First-principles data

At the HSE level, BaSrCa2Zr2Ti2O12 [R3m] (remark: doubtful: it includes the strain energy of another functional's geometry) shows a formation energy referenced to the R3m phases of BaSr3Zr2Ti2O12 and BaCa3Zr2Ti2O12 of 2.779 meV atom⁻¹.